Simulation summary

SnGeMoSiO6 (R3)
functional: DFT-r2SCAN
remark: doubtful: it includes the strain energy of another functional's geometry
energy of mixing from Sn2MoSiO6 and Ge2MoSiO6 in the R3 structure: -3.724 meV/atom